{"compound": "surface reaction NO_ads → N_ads + O_ads on the Si termination of IrSi(011) (cell parameters b < a < c)", "method": "harmonic transition-state theory on rev-vdW-DF2", "remark": "this method missed its lab check on barriers", "base-10 logarithm of the forward reaction rate constant in s⁻¹ at 200 °C": 8.9, "base-10 logarithm of the forward reaction rate constant in s⁻¹ at 300 °C": 9.7, "base-10 logarithm of the forward reaction rate constant in s⁻¹ at 400 °C": 10.2, "log10(k_rev/s⁻¹) at 300 °C, per site at unit coverages": 1.7}
{"compound": "cyclo[CH(O)CH2CH2CHCHCH]* → cyclo[CH(O)CH2CHCHCHCH]* + H* on Ru(10-15)", "method": "RPBE//rev-vdW-DF2", "reaction barrier measured from the adsorbed reactant [eV]": 0.31}
{"compound": "a-Ta2O5 (4.7 OH/nm²)", "system": "tricarbonyl(2,3-dimethylbutadiene)ruthenium adsorbed, 1.27 nm² cell", "method": "optB88-vdW//r²SCAN+rVV10", "remark": "not checked against measurements; one patch of a glass that a learned potential made; the slab has a lower form", "molecular E_ads, negative for exothermic adsorption [eV]": -1.31}
{"compound": "W(110) (clean surface)", "system": "reaction Mo(CO)6 → Mo(CO)5* + CO* at a full inhibitor layer of ethanethiol (bound by EtSH → C2H5S* + ½ H2; 6.1 per nm²), 1.48 nm² cell, gas at 10 Pa", "method": "transition-state theory on r²SCAN+rVV10", "remark": "not checked against measurements; the inhibitors move aside, over an unknown barrier; with estimated vibrations", "log₁₀ of the net reaction rate per surface site (s⁻¹) at 150 °C, side reactions ignored": -26.2, "log₁₀ of the net reaction rate per surface site (s⁻¹) at 250 °C, side reactions ignored": -21.7, "log₁₀ of the net reaction rate per surface site (s⁻¹) at 350 °C, side reactions ignored": -18.6}